{"formula": "V2NbMoC3", "sg": "R3m", "xc": "SevenNet-l3i5 (machine-learned potential)", "remark": "without LO-TO splitting", "highest Γ-point phonon frequency [cm^-1]": 626}